DFT results

Q: What does r2SCAN give for cubic Cu (space group Fm$\bar{3}$m) (under [211] uniaxial tensile stress) (remark: past the first instability in r2SCAN)?
A: The distance between the Cu-Cu neighbours that the load stretches most (at 10% tensile strain) is 2.702 Å, the distance between the Cu-Cu neighbours that the load stretches most (at 12.5% tensile strain) is 2.750 Å, the distance between the Cu-Cu neighbours that the load stretches most (at 15% tensile strain) is 2.798 Å, the distance between the Cu-Cu neighbours that the load stretches most (at 17.5% tensile strain) is 2.846 Å, the distance between the Cu-Cu neighbours that the load stretches most (at 20% tensile strain) is 2.895 Å and the distance between the Cu-Cu neighbours that the load stretches most (at 22.5% tensile strain) is 2.944 Å.